Zn₂Na in P6/mmm, hexagonal / PBE+D3(BJ) (remark: without LO-TO splitting) / maximum zone-center phonon frequency (no LO-TO splitting): 205 cm^-1
Sn₈AuCu in C222, orthorhombic / SevenNet-0 (machine-learned potential) (remark: without LO-TO splitting) / maximum zone-center phonon frequency (no LO-TO splitting): 131 cm^-1